Simulation summary

When a surface Al atom (bonded to F and 3 O; 1.6 Å below the adsorbate-free surface's top heavy atom) beside intact adsorbed AlCl3 on amorphous Al2O3 surface with F at an areal density of 7.2 atoms/nm² (adsorbate coverage of 0.90 per nm²) is calculated with HSE06 ΔSCF on r2SCAN+rVV10 geometries (remark: its lab check passed, but had no case like this; one small patch, and a learned potential made the glass; the surface is metastable, as it has a lower form; a bond of the surface opens), the aluminum 2p3/2 core-electron binding energy shift (ΔCEBE) from the same level in the substrate is -0.17 eV.